DFT results

Compound & Space group & experimental value & Method & Remark & Result \\
\hline
I$_{5}$KSn$_{2}$ & #140 & - & r2SCAN+rVV10 & - & density 5.01 g/cm³; signed distance to the hull of all other phases (positive above) 4 meV atom⁻¹; atomization energy per atom 2.70 eV/atom \\
Li6ScAl2 & P-3m1 & - & r²SCAN & - & net magnetization 0.0 μB per atom \\
Bi$_{2}$Nb$_{3}$ & #139 & - & PBEsol & - & electron-phonon resistivity at 300 K along the direction of highest conductivity 24.78 μΩ-cm; ρ$_{max}$/ρ$_{min}$ over crystal directions 8.33; electron-phonon resistivity at 77 K in the Ziman approximation 6.61 μΩ-cm; temperature coefficient of resistivity (TCR) due to electron-phonon scattering at 300 K 0.352 % per K; Drude scattering time τ at 300 K 7.8 fs; plasma frequency (PBEsol) 4.23 eV \\
InTa$_{5}$Zr$_{2}$ & #123 & - & r²SCAN & - & atomic volume 20 Å³ per atom \\
B$_{4}$NbSc & #191 & - & r²SCAN & - & lowest principal value of ρ$_{e}$-ph at 300 K from the r2SCAN functional 8.30 μΩ-cm \\
CdCsF3 & P63/mmc, #194 & - & r²SCAN & without LO-TO splitting & highest optical phonon frequency at Γ 390 1/cm \\
double perovskite cesium sodium bismuth chloride & - & - & r²SCAN & - & electronic contribution to the dielectric constant from r2SCAN 2.97 \\
ordered K$_{0.5}$Na$_{0.5}$SbS$_{2}$ & #1 & - & r²SCAN & - & net magnetization 0.0 μB per atom \\
CrCsH$_{3}$ & #140 & - & r2SCAN+rVV10, averaged at 300 K & - & average effective mass of holes 1.58 m_e \\
MoO$_{3}$ (molybdenum(VI) oxide) & #159 & MoO3 (Pnma): density = 4.696 g/cm³ (299 K); MoO3 (rhombic, Pnma): cohesive energy = 5.5367 eV per atom (0 K) & r²SCAN & - & density 3.94 g/cm³; signed distance to the hull of all other phases (positive above) 11 meV atom⁻¹; atomization energy per atom 5.60 eV/atom \\
RhTe$_{3}$Zr$_{3}$ & #176 & - & r2SCAN+rVV10 & - & density 6.19 g/cm³; signed distance to the hull of all other phases (positive above) 231 meV atom⁻¹; atomization energy per atom 5.26 eV/atom; DOS at E$_{F}$ 0.68 per eV per atom \\
Ba$_{2}$O$_{6}$PbZr & #155 & - & r²SCAN & - & heat of formation -2.8 eV/atom \\
BaPtBi & P213 & - & r2SCAN+rVV10 & - & heat of formation -0.8 eV/atom \\
Ge$_{2}$I$_{5}$K & #140 & - & HSE06 & - & computed direct band gap 1.92 eV \\
AcAlO$_{4}$Sr & #107 & - & PBEsol & - & heat of formation -3.2 eV/atom \\
Bi$_{4}$Na$_{2}$PdSr & #129 & - & r2SCAN+rVV10 & - & plasma frequency maximized over polarization directions 7.28 eV; range of the plasma energy ħω_p over all directions (highest minus lowest) 5.45 eV \\
tetradymite-type SSb$_{2}$Te$_{2}$ & - & - & r²SCAN & - & atomic volume 31 Å³ per atom \\
Au$_{4}$HfLu & #123 & - & r²SCAN & - & heat of formation -0.8 eV/atom \\
ordered K$_{0.5}$Li$_{0.5}$F & #122 & - & r²SCAN & - & net magnetization 0.0 μB per atom \\
half-Heusler BiPdZr & - & - & r²SCAN & - & net magnetization 0.0 μB per atom \\
As$_{2}$Ir$_{2}$Sr & #139 & - & r²SCAN & - & density 10.23 g/cm³; signed distance to the hull of all other phases (positive above) 29 meV atom⁻¹; atomization energy per atom 5.05 eV/atom; DOS at E$_{F}$ 0.41 per eV per atom \\
O$_{6}$PoTi$_{2}$ & #162 & - & r²SCAN & - & atomic volume 12 Å³ per atom \\
InHSeS & Cmc21 & - & r2SCAN+rVV10 & - & heat of formation -0.5 eV/atom \\
HgIn$_{3}$ & #221 & - & r²SCAN & - & net magnetization 0.0 μB per atom \\